Simulation summary

At the r2SCAN meta-GGA level, vanadium at a substitutional site paired with an Ag vacancy in Ag (at the energy minimum of the migration path) shows a local moment on the solute of 2.9 μB and a change in the total moment from the defect of 3.9 μB.
According to r2SCAN meta-GGA, substitutional W on the Ta site paired with a Ta monovacancy (WTa–VTa) in θ-NTa (space group P-6m2, #187) (at the energy minimum of the migration path) (remark: not checked against measurements) has a local moment on the solute of 0.0 μB and a change in the total moment from the defect of 0.6 μB.
At the RPBE level, S at a substitutional site (SNi) in Ni shows a local moment on the solute of 0.0 μB and a change in the total moment from the defect of -1.6 μB.